DFT results

| formula | space group | functional | remark | energy of formation [eV/atom] |
|---|---|---|---|---|
| SnTiSi2O7 | C2 | r2SCAN | - | -2.7 |
| ordered Hf1.5Zr0.25Ti0.25Pd | I4mm | PET-MAD-S 1.6 (machine-learned potential) | - | -0.5 |
| ordered In0.2Ga0.4Al0.4N | Imm2 | r2SCAN+D3(BJ)-ATM+SOC | doubtful: it includes the strain energy of another functional's geometry | -0.9 |
| AlLaO8Ta2 | Imm2 | r2SCAN | - | -3.2 |
| Al3GaN3Sb | P3m1 | r2SCAN | doubtful: it includes the strain energy of another functional's geometry | -1.1 |
| MoN3NbZr | P-3m1 | r2SCAN | - | -1.1 |
| CHfRuW | P-6m2 | PBEsol | - | -0.3 |
| GaIr2W | P4/mmm | HSE06 | doubtful: it includes the strain energy of another functional's geometry | -0.5 |
| NbInSn | Cmcm | BEEF-vdW | - | 0.1 |
| CdSe2Sn | P6_3mc | LDA | - | -0.4 |
| CdGa2Se4 | P-42m | WC | - | -0.6 |
| ordered HfSe1.5Te0.5 | Cm | rev-vdW-DF2 | doubtful: it includes the strain energy of another functional's geometry | -1.2 |
| Sn2Sr | P-3m1 | vdW-DF2 | - | -0.5 |
| Ga2SSi | I-42d | r2SCAN+D4 | - | -0.4 |
| HfLaO6Sr2 | C2/m | OFR2 | - | -3.1 |
| C6NbSi5 | P3m1 | PBEsol | - | -0.1 |
| O7Sc2Si2 | P2_1/c | PBEsol | - | -3.2 |
| Ga3AlAs2Sb2 | R3m | PBEsol | - | -0.2 |
| Ti2Nb2CN3 | Amm2 | PBEsol | - | -1.1 |
| Cd2Cs2Po2S | C2/m | r2SCAN+SOC | doubtful: it includes the strain energy of another functional's geometry | -0.9 |
| ordered Ga0.6Al0.4Sb | C2 | LDA | - | -0.2 |
| BrCl4Cs2OTa | I4mm | r2SCAN | - | -2.1 |
| Cd2STe2Zn | Cm | LDA | doubtful: it includes the strain energy of another functional's geometry | -0.4 |
| Ca2NbO7Ta | Cm | r2SCAN+D3(BJ) | - | -3.2 |
| ordered In0.25Ga0.25Al0.5Sb | Amm2 | PET-MAD-S 1.6 (machine-learned potential) | - | -0.2 |
| MgS3Sr2 | P-3m1 | PBEsol | - | -1.9 |
| Ir2NbTiY | I-4m2 | LDA | doubtful: it includes the strain energy of another functional's geometry | -0.6 |
| PbSi4C2Ge3 | Imm2 | PBEsol | - | 0.3 |
| C3W2Zr2 | Imm2 | r2SCAN+D3(BJ)-ATM+SOC | - | -0.4 |
| ordered Mg0.25Zn0.75S0.5Se0.5 | R3m | PBEsol | - | -0.9 |
| Cd2MgZnS2Se2 | Pm | r2SCAN+D3(BJ) | - | -1.0 |
| SrMg3S4 | P4/mmm | LDA | doubtful: it includes the strain energy of another functional's geometry | -1.7 |